Crystal & Case & Functional & Remark & Result \\
\hline
H/Si(111) (initially one H atop each surface Si) with 5.2 × 10¹⁴ cm⁻² of added HF & recoil ejection of H from the surface, PKA: H with 1 H–Si bond to the surface, depth from topmost atom: 1.44 Å, direction: outward normal, cell: 1.15 nm², temperature: 0 K & PBEsol on r²SCAN geometries & the same calculation in r2SCAN missed its lab check on differences between elements' cohesive energies & single-point removal energy of neutral H with no geometry optimization 3.75 eV \\
initially bare Mo(110), then modified (added F: 4.8 per nm²) & recoil ejection of Mo from the surface, kick along the outward normal to the Mo atom, which has 10 Mo-Mo and 2 Mo-F bonds to the surface and lies 1.37 Å below the highest atom, 0.84 nm² cell at 0 K & RPBE on r²SCAN geometries & the same calculation in r2SCAN missed its lab check on differences between elements' cohesive energies & single-point removal energy of neutral Mo with no geometry optimization 6.56 eV \\
amorphous HfO2 with 6.7 OH per nm², then modified (added HCl: 0.8 per nm²) & recoil ejection of Cl from the surface, PKA: Cl with 1 Cl–Hf bond to the surface, depth from topmost atom: 1.27 Å, direction: outward normal, cell: 1.19 nm², temperature: 0 K & PBEsol on r²SCAN geometries & not checked against measurements; a learned potential made the glass & single-point removal energy of neutral Cl with no geometry optimization 5.79 eV \\
(110)-oriented aluminum with 4.4 × 10¹⁴ chlorine atoms/cm² added to its bare surface & recoil ejection of Al from the surface, Al given momentum along the outward surface normal, 7 Al-Al and 2 Al-Cl bonds to the rest of the surface, Δz = 2.12 Å below the highest atom, 0.90 nm² cell, 0 K & r²SCAN & this method missed its lab check on differences between elements' cohesive energies & single-point removal energy of neutral Al with no geometry optimization 4.14 eV \\